SeTeZn2(010) slab [Cm, monoclinic], t_film = 4.1 Å | HISS (remark: doubtful: it includes the strain energy of another functional's geometry) | surface energy per unit area 0.26 J m-2
AuCoSn6(11-20) slab [R-3, rhombohedral], t_film = 12.6 Å | optPBE-vdW (remark: doubtful: it includes the strain energy of another functional's geometry) | surface energy per unit area 0.69 J m-2
Pd2Se3(0001) slab [R-3c, rhombohedral], t_film = 5.5 Å | PET-OMat-S (machine-learned potential) | surface energy per unit area 0.49 J m-2
Ag7Au3(110) slab [C2/m, monoclinic], t_film = 7.8 Å | GGA-PBEsol | surface energy per unit area 1.21 J m-2
Mo5TiV6(010) slab [Cmmm, orthorhombic], t_film = 12.9 Å | r²SCAN+SOC | surface energy per unit area 2.79 J m-2
Mo4TaW(100) slab [Cmmm, orthorhombic], t_film = 4.5 Å | r2SCAN meta-GGA | surface energy per unit area 3.01 J m-2
MgO6RhSr2(100) slab [I4/m, tetragonal], t_film = 8.3 Å | MACE-MPA-0 (machine-learned potential) (remark: not the ground state) | surface energy per unit area 1.02 J m-2
AlCu2Sc(110) slab [Fm-3m, cubic], t_film = 8.7 Å | r2SCAN meta-GGA | surface energy per unit area 1.60 J m-2
RuTa(110) slab [Cmmm, orthorhombic], t_film = 9.0 Å | HSE06 hybrid DFT (remark: doubtful: it includes the strain energy of another functional's geometry) | surface energy per unit area 2.21 J m-2
Sc4AgIn2Ga [R-3m], (10-10) surface, 7.0 Å film | HSE06 hybrid DFT (remark: doubtful: it includes the strain energy of another functional's geometry) | surface energy per unit area 1.24 J m-2
AsNiZn(001) slab [P4/nmm, tetragonal], t_film = 22.1 Å | GGA-PBEsol | surface energy per unit area 1.00 J m-2
CuK2S4V(100) slab [Fddd, orthorhombic], t_film = 6.7 Å | SevenNet-l3i5 (machine-learned potential) | surface energy per unit area 0.75 J m-2
NaPSe3(100) slab [P-1, triclinic], t_film = 5.9 Å | PBEsol+D3(BJ) (remark: doubtful: it includes the strain energy of another functional's geometry) | surface energy per unit area 0.32 J m-2
Ag3Al(100) slab [C2/m, monoclinic], t_film = 8.0 Å | GGA-PBEsol (remark: doubtful: the cells may differ in a second way, such as a distortion that only some of them made, so their differences needn't come from the stated change) | surface energy per unit area 1.22 J m-2
Au2SbSr2(010) slab [Immm, orthorhombic], t_film = 9.9 Å | r2SCAN meta-GGA | surface energy per unit area 0.45 J m-2
CrMg2N4Sr(110) slab [Pmn2_1, orthorhombic], t_film = 8.8 Å | r2SCAN meta-GGA | surface energy per unit area 1.10 J m-2
SnTiV(001) slab [I4/mmm, tetragonal], t_film = 21.4 Å | HSE12s (remark: doubtful: it includes the strain energy of another functional's geometry) | surface energy per unit area 0.99 J m-2
AgAl5Ti4(110) slab [P4/mmm, tetragonal], t_film = 8.0 Å | r²SCAN+D3(BJ) | surface energy per unit area 2.01 J m-2
AsIn3SSe2(100) slab [Pmn2_1, orthorhombic], t_film = 4.1 Å | r²SCAN+D3(BJ)-ATM (remark: doubtful: it includes the strain energy of another functional's geometry) | surface energy per unit area 0.43 J m-2
F6MnPt(10-10) slab [R-3, rhombohedral], t_film = 7.6 Å | r2SCAN meta-GGA (remark: not the ground state) | surface energy per unit area 0.73 J m-2
As2GaIn3Sb2(100) slab [C2/m, monoclinic], t_film = 20.1 Å | r²SCAN-L (remark: doubtful: it includes the strain energy of another functional's geometry) | surface energy per unit area 0.55 J m-2
NTiZr(010) slab [C2/m, monoclinic], t_film = 7.9 Å | HSEsol (remark: doubtful: it includes the strain energy of another functional's geometry) | surface energy per unit area 2.47 J m-2
AlBaSi2Zn(100) slab [I-4m2, tetragonal], t_film = 8.9 Å | r2SCAN meta-GGA | surface energy per unit area 0.69 J m-2
C4HfSiZr2(11-20) slab [P3m1, trigonal], t_film = 3.4 Å | r2SCAN meta-GGA | surface energy per unit area 1.26 J m-2